LDA + Kubo-Greenwood on PBEsol geometries run on TiSi (Pnma, orthorhombic), randomly distributed Si vacancies, 3.1 defects per 100 lattice sites, i.e. 6% of the Si sublattice, static lattice, directionally averaged (remark: not checked against measurements; may be somewhat high, as the method gives the perfect crystal a resistivity too; the host has few or slow carriers, so it may be off severalfold) finished: residual resistivity = 141 μΩ cm, residual resistivity per defect concentration = 45 μΩ cm per % of sites